At the GGA-PBEsol level, Mo5Ta2Ti (I4/mmm) shows a lowest optical-branch frequency at the BZ center (negative for an imaginary mode) of 138.4 cm^-1, a phonon-limited in-plane resistivity ρ_ab at 300 K of 5.762 μΩ-cm, a ρ_ph(300 K) along c of 5.684 μΩ-cm, a λ_e-ph of 0.308 and an electron MFP at 300 K of 12.47 nm.
According to GGA-PBEsol, Cd3Hg2MgS6 (P3m1) (uniaxial strain ∥ [11-20]: -0.8%) has a lowest optical-branch frequency at the BZ center (negative for an imaginary mode) of 21.42 cm^-1.
According to PET-OMAD-S (machine-learned potential), ordered CaGa1.5Al0.5 (Cm) has a lowest optical-branch frequency at the BZ center (negative for an imaginary mode) of 90.64 cm^-1.
At the rVV10 level, Mo2NbSe8W (Pmm2) shows a lowest optical-branch frequency at the BZ center (negative for an imaginary mode) of 22.12 cm^-1.
At the r²SCAN level, Br4Cs2InK (P2/m) shows a lowest optical-branch frequency at the BZ center (negative for an imaginary mode) of 13.45 cm^-1, a direction-averaged optical dielectric constant of 2.956 and a direction-averaged n(0) of 1.719.
At the GGA-PBEsol level, CsHS (P2_1/m) ((010)-plane biaxial strain: +1%, cell clamped out of plane) shows a lowest optical-branch frequency at the BZ center (negative for an imaginary mode) of 17.42 cm^-1, a direction-averaged optical dielectric constant of 2.946 and a direction-averaged n(0) of 1.716.
According to GGA-PBEsol, CaF6MgRb2 (Fm-3m) has a lowest optical-branch frequency at the BZ center (negative for an imaginary mode) of 72.89 cm^-1.
According to GGA-PBEsol, SrMg2Zr2O7 (Imm2) has a lowest optical-branch frequency at the BZ center (negative for an imaginary mode) of 33.71 cm^-1, a direction-averaged optical dielectric constant of 4.291 and a direction-averaged n(0) of 2.071.
At the GGA-PBEsol level, AgBaGaZn2 (Imm2) shows a lowest optical-branch frequency at the BZ center (negative for an imaginary mode) of 36.23 cm^-1.
According to PET-OMat-S (machine-learned potential), Ge2HfO8Si (P2/m) has a lowest optical-branch frequency at the BZ center (negative for an imaginary mode) of 115.2 cm^-1, a mean phonon thermal conductivity κ_ph at a temperature of 300 K of 14.23 W/m-K and an orientation-averaged phonon thermal conductivity at 300 K for isotopically pure material of 14.46 W/m-K.
According to HSE, Al3BP3Sb (Amm2) has a lowest optical-branch frequency at the BZ center (negative for an imaginary mode) of 91.17 cm^-1.
According to GGA-PBEsol, Ga3Al2N5 (R3m) has a lowest optical-branch frequency at the BZ center (negative for an imaginary mode) of 90.57 cm^-1, a mean phonon thermal conductivity κ_ph at a temperature of 300 K of 119.7 W/m-K, a phonon thermal conductivity κ_ph in the plane normal to c at 300 K of 140.8 W/m-K and an orientation-averaged phonon thermal conductivity at 300 K for isotopically pure material of 131.0 W/m-K. Experiment gives Al0.4Ga0.6N (alloy, P63mc) a thermal conductivity of 25 W/(m K) (300 K, 0.7 um thick HVPE film on sapphire, 3-omega).
At the PET-MAD-S 1.6 (machine-learned potential) level, InGa2AlSb4 (R3m) shows a lowest optical-branch frequency at the BZ center (negative for an imaginary mode) of 34.32 cm^-1, a mean phonon thermal conductivity κ_ph at a temperature of 300 K of 15.02 W/m-K, a phonon thermal conductivity κ_ph in the plane normal to c at 300 K of 17.14 W/m-K and an orientation-averaged phonon thermal conductivity at 300 K for isotopically pure material of 15.20 W/m-K.
According to GGA-PBEsol, Au2CaGa3 (P6/mmm) has a lowest optical-branch frequency at the BZ center (negative for an imaginary mode) of -28.92 cm^-1.
According to MACE-MPA-0 (machine-learned potential), Al3SnSr2 (R-3m) has a lowest optical-branch frequency at the BZ center (negative for an imaginary mode) of 73.02 cm^-1.
According to HSE, fluorite-type Al2Pt (Fm-3m) has a lowest optical-branch frequency at the BZ center (negative for an imaginary mode) of 235.1 cm^-1.